Simulation summary

Au5CuSn6 in C2/m by r²SCAN+SOC -> DOS near E<sub>F</sub> (about ±0.4 eV) 0.365 states/eV per atom
Sn<sub>2</sub>SSe in Pmn2<sub>1</sub>, orthorhombic by SevenNet-0 (machine-learned potential) -> mean atomic volume 27.0 Å³/atom
InCu<sub>3</sub>O<sub>2</sub> in R-3m, rhombohedral, (0001) surface plane, 13.1 Å thick film by DFT-PBE -> electron affinity χ 3.90 eV
TaNbN<sub>2</sub> in P-6m2, hexagonal, (11-20) surface plane, 5.9 Å thick film by DFT-PBE (remark: doubtful: it includes the strain energy of another functional's geometry) -> surface energy 2.93 J/m2
YGa<sub>2</sub> in P6/mmm, hexagonal by DFT-r2SCAN -> DOS near E<sub>F</sub> (about ±0.4 eV) 0.359 states/eV per atom
rutile MgF<sub>2</sub> in P4<sub>2</sub>/mnm, tetragonal, (001) surface plane, 6.2 Å thick film by revTPSS -> E<sub>vac</sub> − E<sub>VBM</sub> 8.33 eV
perovskite KMgF3 in Pm-3m by DFT-r2SCAN -> theoretical widest band gap in the vicinity of the Fermi level 8.256 eV, theoretical E<sub>LUMO</sub> − E<sub>HOMO</sub> 8.256 eV
HfWN2 in P-3m1, (10-10) surface, 5.0 Å film by DFT-PBE (remark: doubtful: it includes the strain energy of another functional's geometry) -> surface energy 0.57 J/m2